HSE06 on r2SCAN geometries run on amorphous In-Ga mixed oxide with a molar In-to-Ga ratio of 3:1, O atom (bonded to 3 Ga; 3.00 Å from the defect) at an O vacancy holding one H (charge +1; as H on metal; the missing O was bonded to 1 In and 2 Ga; nearest metals Ga at 1.7 Å, In at 2.2 Å, Ga at 2.4 Å, Ga at 2.7 Å and Ga at 3.5 Å) (remark: such values missed their lab check; a learned potential made the glass) finished: ¹⁷O quadrupolar coupling constant C_Q = 7.33 MHz
HSE06 on r2SCAN geometries run on amorphous In-Ga-Zn oxide (In:Ga:Zn = 3:1:2), O atom (bonded to 2 In and 1 Ga at 1.88 to 2.13 Å), defect-free, quenched sample 7 (remark: such values missed their lab check; a learned potential made the glass) finished: ¹⁷O quadrupolar coupling constant C_Q = 3.56 MHz
r2SCAN meta-GGA run on a-InGaZnO4, O atom (bonded to 1 In and 2 Ga; 3.38 Å from the defect) at an O vacancy (charge 0; the missing O was bonded to 1 In, 1 Ga and 1 Zn; nearest metals In at 1.6 Å, Ga at 1.6 Å, Zn at 2.7 Å, Zn at 3.1 Å and Ga at 3.4 Å) (remark: such values missed their lab check; a learned potential made the glass; the sign means little, as η is near 1) finished: ¹⁷O quadrupolar coupling constant C_Q = -4.42 MHz, ηQ = 0.99
HSE06 on r2SCAN geometries run on amorphous Ga-Zn oxide (Ga:Zn = 5:1), O atom (bonded to 3 Ga; 3.78 Å from the defect) at an O vacancy holding one H (charge +1; as H on metal; the missing O was bonded to 3 Ga; nearest metals Ga at 1.8 Å, Ga at 2.0 Å, Ga at 2.0 Å, Zn at 3.2 Å and Ga at 3.4 Å) (remark: such values missed their lab check; a learned potential made the glass; includes a lasting rearrangement of the glass) finished: ¹⁷O quadrupolar coupling constant C_Q = 5.64 MHz
HSE06 on r2SCAN geometries run on a-In–Ga–Zn–O with cation ratio In:Ga:Zn = 5:1:3, O atom (bonded to 2 In and 2 Zn at 1.94 to 2.40 Å), defect-free, quenched sample 3 (remark: such values missed their lab check; a learned potential made the glass) finished: ¹⁷O quadrupolar coupling constant C_Q = -1.68 MHz
r2SCAN meta-GGA run on amorphous In-Ga-Zn oxide (In:Ga:Zn = 1:1:2), O atom (bonded to 2 Ga and 1 Zn at 1.80 to 2.07 Å), defect-free, quenched sample 2 (remark: such values missed their lab check; a learned potential made the glass) finished: ¹⁷O quadrupolar coupling constant C_Q = 4.63 MHz, ηQ = 0.69
HSE06 on r2SCAN geometries run on amorphous In-Ga mixed oxide with a molar In-to-Ga ratio of 1:5, O atom (bonded to 1 In and 2 Ga at 1.82 to 2.20 Å), defect-free, quenched sample 2 (remark: such values missed their lab check; a learned potential made the glass) finished: ¹⁷O quadrupolar coupling constant C_Q = 6.55 MHz
r2SCAN meta-GGA run on a-In–Ga–Zn–O with cation ratio In:Ga:Zn = 1:4:1, O atom (bonded to 3 Ga; 1.55 Å from the defect) at interstitial H (charge +1; as a hydroxyl; nearest metals In at 2.4 Å, Ga at 2.5 Å, Ga at 2.6 Å, Ga at 2.8 Å and Ga at 3.0 Å) (remark: such values missed their lab check; a learned potential made the glass) finished: ¹⁷O quadrupolar coupling constant C_Q = -3.54 MHz, ηQ = 0.60
HSE06 on r2SCAN geometries run on amorphous In-Ga mixed oxide with a molar In-to-Ga ratio of 1:1, O atom (bonded to 3 In and 1 Ga at 1.86 to 2.35 Å), defect-free, quenched sample 4 (remark: such values missed their lab check; a learned potential made the glass) finished: ¹⁷O quadrupolar coupling constant C_Q = 4.17 MHz
LAK on r2SCAN geometries run on amorphous In-Zn mixed oxide with a molar In-to-Zn ratio of 1:3, O atom (bonded to 4 Zn; 2.69 Å from the defect) at an O vacancy holding one H (charge +1; as H on metal; the missing O was bonded to 1 In and 3 Zn; nearest metals Zn at 1.7 Å, In at 2.1 Å, Zn at 2.2 Å, Zn at 2.5 Å and Zn at 3.1 Å) (remark: such values missed their lab check; a learned potential made the glass) finished: ¹⁷O quadrupolar coupling constant C_Q = 1.35 MHz
r2SCAN meta-GGA run on amorphous In-Ga-Zn oxide (In:Ga:Zn = 1:1:4), O atom (bonded to 1 Ga and 2 Zn; 3.49 Å from the defect) at an O vacancy holding one H (charge +1; as H on metal; the missing O was bonded to 4 Zn; nearest metals Zn at 2.1 Å, Zn at 2.3 Å, Zn at 2.4 Å, Zn at 2.6 Å and Zn at 3.3 Å) (remark: such values missed their lab check; a learned potential made the glass; includes a lasting rearrangement of the glass) finished: ¹⁷O quadrupolar coupling constant C_Q = 4.66 MHz, ηQ = 0.60
r2SCAN with semicore states run on a-In2O3, O atom (bonded to 4 In at 2.11 to 2.37 Å) (the lower in coupling of 2 such), defect-free, quenched sample 1 (remark: such values missed their lab check; a learned potential made the glass) finished: ¹⁷O quadrupolar coupling constant C_Q = -2.95 MHz